DFT results

When the (01-13) surface of CoNi8 in P-3m1 is calculated with DFT (r2SCAN), the surface energy is 2.15 J/m2.

When tetragonal rutile tin dioxide is calculated with DFT (r2SCAN), the ion-clamped dielectric constant is 4.12, the lowest zone-centre optical mode frequency is 120 1/cm and the maximum zone-center phonon frequency with LO-TO splitting is 764 1/cm. Experimentally, it has an electronic permittivity of 4.1 (approximate value).

When Cu<sub>17</sub>Sn<sub>2</sub> in R-3m, rhombohedral is calculated with DFT (r2SCAN), the net magnetic moment μ is 0.00 μ_B/atom.

We ran DFT (r2SCAN) on AcPt2In in Pnma and found that its shear modulus G is 25 GPa and its Young modulus is 69 GPa.

We ran the study of adsorption in HSE06 (starting from r2SCAN's structures) on black zinc diphosphide (100) and found that its adsorption energy E<sub>ads</sub> of CO calculated with the HSE06 hybrid functional is -0.37 eV.

When monoclinic AlNbO4 in C2/m is calculated with r2SCAN+rVV10 (remark: or more), the heaviest principal electron mass is 50 m_0.

When Cs8Cd8MnIn7F48 in P-1 is calculated with hybrid DFT (HSE06), the calculated bandgap energy is 4.22 eV.

We ran DFT (r2SCAN) on NiSi31B16P16 in C2 and found that its formation energy per atom is -0.17 eV per atom.

When Ba16Cu31InO32 in C2/m is calculated with hybrid DFT (HSE06), the volume is 16.9 Å³/atom.

When a (010)-oriented surface of MgNb<sub>2</sub>O<sub>6</sub> (magnesium niobate) in Pbcn, orthorhombic is calculated with r2SCAN+rVV10 (remark: about 0.7 eV less on a face of like energy), the electron affinity χ from a semilocal functional is 3.70 eV and the VBM depth below vacuum (semi-local functional) is 7.81 eV.

When Sc<sub>2</sub>ZrCo (210) in Pnma, orthorhombic (non-spin-polarized) is calculated with DFT (PBEsol), the surface energy is 1.65 J/m2.

We ran DFT (r2SCAN) on TlSbTe2 in R-3m and found that its calculated bandgap energy is 0.31 eV.

We ran HSE06+D3 on Tl<sub>2</sub>TeO<sub>2</sub>F<sub>4</sub> in C2/m, monoclinic and found that its volume is 19.1 Å³/atom.

When ReSbO6 in Fm-3m is calculated with DFT (r2SCAN), the formation energy per atom is -1.46 eV per atom.

When AgZn<sub>3</sub>InS<sub>5</sub> in P1, triclinic is calculated with DFT (r2SCAN), the volumetric mass density is 4.48 g/cm3, the signed distance to the hull of all other phases (positive above) is 15 meV atom⁻¹ and the atomisation energy per atom is 3.25 eV per atom.

When Fe3(SO4)4·14H2O in P-1 is calculated with r2SCAN+rVV10 (remark: the magnetic order is undecided), the maximum magnetic moment on an individual atom is 3.86 μ_B, the magnetization is 0.28 T, the abs((N_↑ − N_↓)/(N_↑ + N_↓)) at E<sub>F</sub> is 100 % and the energy of the lowest non-ferromagnetic order relative to the ferromagnetic state is 0.0 meV per magnetic atom.

When double perovskite Sr<sub>2</sub>LaBiO<sub>6</sub> is calculated with DFT (r2SCAN), the shear modulus G is 53 GPa and the Young modulus is 139 GPa.

When Pb<sub>2</sub>Pa<sub>2</sub>O<sub>7</sub> in Fd-3m, cubic is calculated with DFT (r2SCAN), the calculated minimum direct band gap is 1.65 eV.

We ran hybrid DFT (HSE06) on Sr<sub>15</sub>Cu<sub>8</sub>PdO<sub>24</sub> in C2, monoclinic (remark: the magnetic order is undecided) and found that its net magnetic moment μ is 0.04 μ_B/atom.

We ran DFT (r2SCAN) on an interstitial P atom (P<sub>i</sub>) in δ′-niobium nitride and found that its change in total magnetization of the cell upon insertion of one P atom is 0.00 μ_B.

When the (110) surface of B2 FeRh in Pm-3m is calculated with DFT (r2SCAN) (remark: on (110), next to Rh), the ΔE‡_diss(CH<sub>4</sub>*, r²SCAN) is 0.98 eV, the E<sub>a</sub>(CH<sub>4</sub>(g) dissociative adsorption, r2SCAN) is 0.929 eV and the transition-state energy E<sub>TS</sub> for dissociative adsorption of CH<sub>4</sub> (r²SCAN) is 0.93 eV.

We ran RPBE on Ti<sub>3</sub>InB (100) in Pm-3m, cubic and found that its ΔE_H (RPBE) is -0.78 eV.

When thortveitite-type zinc pyrophosphate is calculated with hybrid DFT (HSE06), the net magnetic moment μ is 0.00 μ_B/atom.

We ran optB86b-vdW on AsTe2 in C2 and found that its net magnetic moment μ is 0.00 μ_B/atom.

We ran r2SCANh on HfSnO<sub>4</sub> in Cmmm, orthorhombic and found that its formation energy per atom is -2.82 eV per atom.

We ran DD-r2SCANH with spin-orbit coupling on CaY2Te4 in P2/m and found that its DD-r²SCANH E<sub>g</sub>(min. direct) − E<sub>g</sub>(fundamental) is 0.00 eV.

When Gd2SbO2 in I4/mmm is calculated with DFT (r2SCAN), the elongation of the equilibrium morphology is 1.13, the flatness of the Wulff construction is 1, the percentage of total facet area from the dominant form in the equilibrium morphology is 57 %, the weighted surface energy of the Wulff shape is 0.796 J/m2, the formation energy ΔE<sub>f</sub> for a 5 nm crystallite is -2.761 eV per atom and the equilibrium morphology sphericity is 0.90.

When an interstitial N atom (N<sub>i</sub>) in Ni<sub>7</sub>PtSi<sub>8</sub> in P-1, triclinic is calculated with DFT (r2SCAN), the binding energy for single-N insertion is -1.48 eV, the relaxation volume of one N interstitial is 8.0 Å^3 and the change in total magnetization of the cell upon insertion of one N atom is 0.00 μ_B.

We ran DFT (r2SCAN) on Zr<sub>7</sub>TaO<sub>16</sub> in P1, triclinic and found that its maximum magnetic moment on an individual atom is 0.29 μ_B and its magnetization is 0.04 T.

When zircon-type scandium vanadate in I4<sub>1</sub>/amd, tetragonal is calculated with r2SCAN+U, the formation energy per atom is -3.07 eV per atom.

When Ag<sub>16</sub>ScIn<sub>7</sub>Al<sub>8</sub>Se<sub>32</sub> in I-4, tetragonal is calculated with HSEsol, the net magnetic moment μ is 0.00 μ_B/atom.

We ran DFT (r2SCAN) on C14 Ta<sub>2</sub>Ni<sub>3</sub>Si (11-22) (remark: on (11−22), with the saddle 0.76 eV below the gas) and found that its E<sub>a</sub>(H<sub>2</sub>O(g) dissociative adsorption, r2SCAN) is 0.00 eV.